{"formula": "diiron nitride", "sg": "P-1", "xc": "DFT (r2SCAN)", "bulk modulus B [GPa]": 170, "measured": "Fe2N (ζ, Pbcn): bulk modulus 162 GPa"}
{"formula": "niobium(V) oxytriiodide", "sg": "C2", "xc": "r2SCAN+rVV10", "bulk modulus B [GPa]": 17}
{"formula": "Sc4PdZnAl2", "sg": "R-3m", "xc": "DFT (r2SCAN)", "bulk modulus B [GPa]": 89}
{"formula": "Ag3Sb3O6(PO4)2", "sg": "P21/c", "xc": "DFT (r2SCAN)", "bulk modulus B [GPa]": 116}
{"formula": "C26H22N4O2", "sg": "P-1", "xc": "r2SCAN+rVV10", "bulk modulus B [GPa]": 14}
{"formula": "Ba2CuAuAs2", "sg": "P-6m2", "xc": "r2SCAN+rVV10", "bulk modulus B [GPa]": 60}
{"formula": "LaY3Sc4O12", "sg": "Pm", "xc": "DFT (r2SCAN)", "bulk modulus B [GPa]": 175}
{"formula": "alpha-zinc metaphosphate", "xc": "DFT (r2SCAN)", "bulk modulus B [GPa]": 86}